Computed values

Compound & Symmetry & Functional & Arithmetic mean of the Voigt and Reuss shear moduli [GPa] & Polycrystalline Young's modulus (Hill) [GPa] & Elastic modulus C$_{11}$ [GPa] & Elastic modulus C$_{12}$ [GPa] & Elastic modulus C$_{13}$ [GPa] & Elastic modulus C$_{33}$ [GPa] \\
\hline
BiCu$_2$PS$_2$ & I4/mmm & MACE-MPA-0 (machine-learned potential) & 13.27 & 36.50 & 93.22 & 34.78 & 21.16 & 98.05 \\